Simulation summary

In5 Sb1 Te9 (P31m) by r2SCAN+D3(BJ) => enthalpy of formation -0.34 eV per atom
Ge3 N4 O3 Y2(1 0 0) slab (P-42<sub>1</sub>m), 7.8 Å film by HSEsol => computed E<sub>g</sub> (direct) 2.022 eV
lead iron tantalate(1 0 0) slab (I4/m), 5.6 Å film by DFT-PBEsol (remark: not the ground state) => magnetization M 0.50 μB per atom
Ca3 Fe1 N3(0 0 1) slab (Cmcm), 12.4 Å film by vdW-DF-cx => density of states N(E) averaged over approximately E<sub>F</sub> ± 0.2 eV 0.402 states/eV per atom, spin polarisation of the electronic states near the Fermi level 8.41 %, highest spin magnetic moment among all atomic sites 1.668 μB
Ga1 In2 N6 Sc3 (P-3m1), neutral nitrogen-site vacancy (V<sub>N</sub>) (next to 6 Sc), 36-atom cell, from the pure elements by r2SCAN+D3(BJ) => defect formation energy 4.44 eV
Ni2 Rh3 (I4/mmm), neutral nickel on the rhodium site (Ni<sub>Rh</sub>) (next to 8 Ni and 4 Rh), 25-atom cell by hybrid DFT (HSE06) => spin polarisation of the electronic states near the Fermi level -43.32 %, total spin moment m<sub>s</sub> of the cell 26.79 μB, highest spin magnetic moment among all atomic sites 1.234 μB
Sc2InAl2N5 (Imm2), neutral Sc-on-Al antisite (site 1 of 2), 50-atom cell, from the pure elements by DFT (r2SCAN) => defect formation energy -1.52 eV
Hf1 Si2 Ta2 W1 (Fmm2) by DFT (r2SCAN) => θ<sub>D</sub> from the mean sound velocity 390.8 K
Al1 Mn1 Si1(1 1 0) slab (I4mm), 4.2 Å film by DFT-PBEsol => average nearest-neighbor distance 2.419 Å, vertical distance between the film's topmost and bottommost nuclei 2.426 Å, shortest interatomic contact 2.389 Å
Ga2 Sc3 Zn1 (P4/mmm), neutral gallium on the zinc site (Ga<sub>Zn</sub>), 24-atom cell, from the pure elements by DFT (r2SCAN) => defect formation energy -0.47 eV
Bi1 H1 O6 Se2 (Cc), sheet, 3 layers by DFT (LDA) (remark: doubtful) => electron affinity (EA) 2.73 eV
Cd2 Pb2 Se5 Sn1(11-20) slab (R-3m), 6.3 Å film by TASK (remark: doubtful) => computed energy gap 0.33 eV
epsilon-tricobalt nitride by PBEsol+DMFT => largest paramagnetic-state d-shell local moment at long times 0.517 μB, instantaneous d-shell moment (maximum over sites) 1.554 μB
Au1 Ga1 O1 Y4 (P2<sub>1</sub>/m) by HSEsol => density of states N(E) averaged over approximately E<sub>F</sub> ± 0.4 eV 0.222 states/eV per atom
ordered MoS<sub>0.5</sub>SeTe<sub>0.5</sub> (C2/m), sheet, 2 layers by HSE06+D3 => ionization potential 6.05 eV
Ca1 Co4 La1 P4(1 0 1) slab (P4/mmm), 3.5 Å film by r2SCAN+SOC => density of states N(E) averaged over approximately E<sub>F</sub> ± 0.2 eV 0.436 states/eV per atom, highest spin magnetic moment among all atomic sites 1.291 μB, maximum on-site orbital magnetic moment (absolute value) 0.062 μB
As3 Cs1 Mg2 Zn2 (P-4m2), barium at the cesium position (Ba<sub>Cs</sub>), 1 in 4 by DFT (r2SCAN) => computed maximum gap around the Fermi energy 1.206 eV, computed energy gap between occupied and unoccupied states 0.000 eV
Heusler FeCo2Ge (Fm-3m) by GAM (remark: doubtful) => spin polarisation of the electronic states near the Fermi level -46.77 %
Ag1 Cu3(1 0 0) slab (P4/nmm), 8.2 Å film by EAM (force field) => surface energy per unit area 1.27 J/m^2
TiTe (Pnma), (001) surface, 10.0 Å film by DFT (LDA) => surface energy per unit area 1.18 J/m^2
Nb1 Zn1 (P4/nmm) by r2SCAN+D3(BJ)+SOC => density of states N(E) averaged over approximately E<sub>F</sub> ± 0.4 eV 0.790 states/eV per atom
Ga1 Pt1 Zr1 (P-62c), yttrium at the zirconium position (Y<sub>Zr</sub>), 1 in 12 by r2SCAN+SOC (remark: doubtful: it includes the strain energy of another functional's geometry) => substitutional energy -0.11 eV
beta-tungsten diphosphide(1 0 0) slab, 4.7 Å film by PET-OMAD-S (machine-learned potential) => surface energy per unit area 2.49 J/m^2
ordered Ba<sub>0.5</sub>Sr<sub>3.5</sub>PbTe<sub>5</sub> (Amm2) by hybrid DFT (HSE06) => density ρ 5.382 g cm⁻³, average nearest-neighbor distance 3.315 Å, a 6.701 Å, lattice constant b 6.701 Å, cell length c 33.54 Å, mean nearest-neighbour (NN) distance of strontium for a coordination number of 6 3.353 Å
ordered In<sub>0.5</sub>Ga<sub>0.5</sub>Se<sub>0.875</sub>Te<sub>0.125</sub> (Pm), lead at the indium position (Pb<sub>In</sub>) (site 1 of 4), 1 in 8 by PET-OMat-S+D3(BJ) (machine-learned potential) => substitutional energy 1.03 eV
β-UCdO<sub>4</sub>, neutral oxygen self-interstitial (O<sub>i</sub>), 24-atom cell, from the pure elements by DFT (r2SCAN) => defect formation energy 1.14 eV
C4 Hf2 Si1 Zr1 (P3m1) by PET-OMat-S (machine-learned potential) => V/N 14.8 Å^3/atom
In4 Ni3 (C2/m) by DFT (r2SCAN) => shortest interatomic contact 2.581 Å
Al5 Ni4 Ru1 (C2/m) by HISS => density of states N(E) averaged over approximately E<sub>F</sub> ± 0.2 eV 0.296 states/eV per atom
Fe1 Mn2 V3 (P4/mmm) by DFT-PBEsol => lowest optical-branch frequency at the BZ center (negative for an imaginary mode) 129.0 cm^-1
Ga1 Mg2 Rh1 (P6<sub>3</sub>/mmc), neutral rhodium self-interstitial (Rh<sub>i</sub>), 32-atom cell by r2SCAN+SOC => density of states N(E) averaged over approximately E<sub>F</sub> ± 0.4 eV 0.400 states/eV per atom
AuCu4Mg2Zn2 (Imm2) by v2-sregTM => density of states N(E) averaged over approximately E<sub>F</sub> ± 0.4 eV 0.287 states/eV per atom